PBEsol predicts that RhCo$_{7}$ (P$\bar{6}$m2, no. 187) has a transverse sound velocity v$_{t}$ of the polycrystalline aggregate of 3.478 km/s and a Debye temperature (elastic) of 521.1 K.
LDA gives HgBe$_{3}$S$_{3}$Te (P3m1, no. 156) a calculated bandgap of 0.39 eV.
PET-MAD-S 1.6 (machine-learned potential) predicts that BaSrCl$_{4}$ (P4/mmm, no. 123) has a volume of 30.6 Å^3/atom.
r²SCAN gives BaScAgSe$_{3}$ (P2$_{1}$/m, no. 11) ((001) plane strained biaxially by +0.8%) a lattice parameter along the a axis of 8.410 Å, a b-axis lattice constant of 4.188 Å, a cell length c of 9.415 Å, a density of 5.533 g/cm³, a mean nearest-neighbour distance of 2.767 Å and a minimum first-shell distance around Ba of 3.274 Å.
GFN1-xTB (tight binding) gives SnGe$_{3}$C$_{10}$ (R3m, no. 160) a density of states N(E) averaged over approximately E$_{F}$ ± 0.4 eV of 0.104 states/eV per atom.
HSE06 gives SrZnS$_{2}$O$_{8}$ (P$\bar{3}$, no. 147) a conduction-band effective mass of 0.52 m_e.
rVV10 predicts that HfVPtS6 (Cm) has a lowest zone-centre optic mode frequency (negative when imaginary) of 57.48 cm⁻¹.
PET-OMAD-S (machine-learned potential) predicts that V$_{4}$Re$_{3}$ (I4/mmm, no. 139) has a lowest zone-centre optic mode frequency (negative when imaginary) of 73.74 cm⁻¹.